[DFT-HSE06] Cs3SbBr6 (Fm-3m): theoretical min. direct gap = 3.596 eV
[DFT-r2SCAN] BaMnO₆Os (#149), under biaxial strain of -1.5% in the (0001) plane: magnetic moment per atom = 0.56 Bohr magnetons per atom
[PET-OMat-S (machine-learned potential)] Mn₄Ni₄PdPt (#83): volume = 12.9 Å3/atom
[TPSS] MgGeN₂ (magnesium germanium nitride) (#8): volume = 11.9 Å3/atom
[DFT-r2SCAN] Rh₂TaV₅ (#115), under biaxial strain of +1% in the (001) plane: ε⊥ (normal to the (001) plane) = -0.577 %
[r²SCAN50] CrF₆ (chromium hexafluoride) (#148), at p = 2 GPa: theoretical E_gap = 6.05 eV
[EAM (force field)] WCo2Al (Fm-3m): bulk modulus B = 160 GPa
[DFT-r2SCAN] AlScSi₂ (#164): bulk modulus B = 88 GPa
[B3PW91] BiRhSe (#198), at p = 6 GPa: onset of the high-absorption region (α ≥ 10/μm) = 1.746 eV, reflectivity R(λ = 589 nm) = 52.59 %, real part of the complex refractive index at 589 nm = 6.005, k at 589 nm = 1.262, real part of the complex refractive index at 193 nm = 1.203, k at 193 nm = 2.623
[DFT-PBEsol] Cr₅Fe₃Mn₃Si₅ (#160), under biaxial strain of +3% in the (0001) plane (remark: doubtful): volume = 11.5 Å3/atom
[DFT (LDA)] PPdPt₂Te (#11) (remark: doubtful: it includes the strain energy of another functional's geometry): E_form = -0.23 eV/atom
[DFT (LDA)] CaClI (#12) (remark: doubtful: it includes the strain energy of another functional's geometry): E_form = -2.28 eV/atom
[DFT-HSE06] Co₂Pt₇ (#162), constrained to the Rh₂Pt₇ lattice: electronic DOS in a window of about ±0.2 eV centered on the Fermi energy = 0.459 states/eV per atom, degree of spin polarisation around EF = -24.18 %, maximum local spin moment = 2.476 μ_B
[DFT-r2SCAN] HoSe (I4/mmm): magnetic moment per atom = 0.00 Bohr magnetons per atom
[HSEsol] B7As3Sb4 (R3), -3.6% biaxial strain in the (0001) plane: theoretical E_gap = 1.10 eV
[mTASK] Cd5S2SeTe2 (I4mm): reflectivity R(λ = 589 nm) = 20.39 %, real part of the complex refractive index at 589 nm = 2.643, k at 589 nm = 0.100, real part of the complex refractive index at 193 nm = 1.601, k at 193 nm = 1.600
[DFT-PBEsol] Pd₅SiV (#123): vt (polycrystal) = 2.874 km/s, Debye temperature ΘD from the average sound velocity = 392.9 K
[DFT (LDA)] C₇H₃F₂N (#11), at p = 3 GPa: theoretical E_gap = 2.98 eV
[DFT-r2SCAN] Li₂Pb₂Se₃ (#12): Debye temperature ΘD from the average sound velocity = 180.6 K
[DFT-r2SCAN] CNVZr (#99), constrained to the TiZrCN lattice (remark: doubtful: two programs disagree under PBEsol): reflectivity R(λ = 589 nm) = 41.74 %, k at 589 nm = 2.190
[DFT (LDA)] CH₄ (methane) (#217): onset of the high-absorption region (α ≥ 10/μm) = 8.137 eV, reflectivity R(λ = 589 nm) = 4.904 %, real part of the complex refractive index at 589 nm = 1.569, k at 589 nm = 0.000, real part of the complex refractive index at 193 nm = 1.764, k at 193 nm = 0.000
[DFT-r2SCAN] Ge₄Ni₃PtRh₄ (#215): volume = 14.8 Å3/atom
[DFT-r2SCAN] MnNi₂ (#12): volume = 11.4 Å3/atom
[DFT (LDA)] Ni₂PdPt₂Ru (#123), under biaxial strain of -2% in the (001) plane: theoretical E_gap = 0.00 eV